DFT results

Calculations on one impact of a neutral 35 eV Ar atom on initially clean Si(100)-p(2×2) buckled-dimer surface with F at a coverage of 13.5 × 10¹⁴ cm⁻² (along the surface normal, aiming point 0.1 Å from the uppermost Si atom, trajectory missing F 0.8 Å above the top by 1.30 Å and F 0.6 Å above the top by 1.50 Å, 0 K slab, depth d > 0 below the host's highest atom, d < 0 above it) with r²SCAN molecular dynamics (remark: one trajectory, not a mean) yield a gain in potential energy (at 53 fs) of 14.19 eV, a gain in potential energy (at 73.4 fs) of 19.82 eV, a gain in potential energy (at 92.7 fs) of 18.95 eV, a gain in potential energy (at 111.5 fs) of 19.65 eV, a gain in potential energy (at 153.7 fs) of 18.83 eV and a gain in potential energy (at 403 fs) of 13.58 eV.

Calculations on the recoil ejection of O from the surface of HfO₂(1̄11) (monoclinic, fluorinated, 18.3 F/nm²) (one trajectory with 18.95 eV imparted along the outward normal to O lying 2.94 Å below the uppermost atom and held to the surface by 4 O-Hf bonds, 1.31 nm² surface cell at 0 K) with r²SCAN molecular dynamics yield a gain in potential energy (at 48.35 fs) of 15.18 eV, a gain in potential energy (at 66.13 fs) of 16.13 eV, a gain in potential energy (at 89.08 fs) of 14.82 eV, a gain in potential energy (at 115.1 fs) of 13.39 eV and a gain in potential energy (at 142.24 fs) of 14.88 eV.